First-principles data

rhombohedral Cd1 N2 Si1 (R-3m, #166) by rSCAN -> calculated band gap 0.00 eV
tetragonal BaLaFeO4 (barium lanthanum iron oxide) (I4mm, #107) by optB88-vdW (remark: doubtful: the result may owe much to the strain of another method's geometry) -> total magnetic moment per atom 0.52 μB/atom